{"compound": "FeYB", "space_group": "P4/nmm, #129", "method": "r2SCAN+rVV10", "site moments (Fe) [μB]": 1.77, "site moments (B) [μB]": -0.13}